DFT results

AgAsS2 (space group P-1) was studied in r2SCAN+rVV10, where its shear modulus G equals 13 GPa and its E-modulus equals 35 GPa.
Sr3PbMn4O10 (space group Pmn21) was studied in r2SCAN+U, where its shear modulus G equals 75 GPa and its E-modulus equals 187 GPa.
Within r²SCAN, Cu3SeBr2 (space group Imm2) is found to have a shear modulus G of 15 GPa and an E-modulus of 40 GPa.
Ti2Os3Si (space group I4/mmm) was studied in r²SCAN, where its shear modulus G equals 155 GPa and its E-modulus equals 394 GPa.
Within r²SCAN, TlCoRhO4 (space group Pmmn) is found to have a shear modulus G of 30 GPa and an E-modulus of 81 GPa.
W35C37 (space group P-6m2) was studied in r²SCAN, where its shear modulus G equals 282 GPa and its E-modulus equals 686 GPa.
Hf5Nb2C6O2 (space group R-3m) was studied in r²SCAN, where its shear modulus G equals 117 GPa and its E-modulus equals 273 GPa.
Within r²SCAN, Sc12Hf11WN24 (space group P-3m1) is found to have a shear modulus G of 183 GPa and an E-modulus of 440 GPa.
Within r²SCAN, RbLa3Hf4Sb2Te2O24 (space group P1) is found to have a shear modulus G of 77 GPa and an E-modulus of 197 GPa.
Ga3AlO6 (space group Pna21) was studied in r2SCAN+rVV10, where its shear modulus G equals 88 GPa and its E-modulus equals 232 GPa.
BaLa7As6SeS (space group Pmmm) was studied in r2SCAN+rVV10, where its shear modulus G equals 41 GPa and its E-modulus equals 102 GPa.
Within r²SCAN, Zr2AsTe2 (space group R-3m) is found to have a shear modulus G of 22 GPa and an E-modulus of 53 GPa.
Cu(NO3)2 (space group Cmc21) was studied in r2SCAN+U+rVV10, where its shear modulus G equals 10 GPa and its E-modulus equals 26 GPa.
Within r2SCAN+U, Li3MoO4 (space group I-42m) is found to have a shear modulus G of 70 GPa and an E-modulus of 171 GPa.
Within r2SCAN+rVV10, SrNiBN (space group P4/nmm) is found to have a shear modulus G of 64 GPa and an E-modulus of 164 GPa.
Within r²SCAN, Na2ZrO3 (space group C2/c) is found to have a shear modulus G of 59 GPa and an E-modulus of 146 GPa.